With GGA-PBEsol, we obtain for a neutral Sr vacancy in tetragonal Ru2SrSiP [#107] (25-site supercell, all Δμ = 0 relative to the elemental phases) a defect formation energy of 3.83 eV. With MS-PBEl, we obtain for a neutral Sn vacancy in orthorhombic SnPb3SSe3 [#38] (32-site supercell, all Δμ = 0 relative to the elemental phases) (remark: doubtful: it includes the strain energy of another functional's geometry) a defect formation energy of 1.06 eV.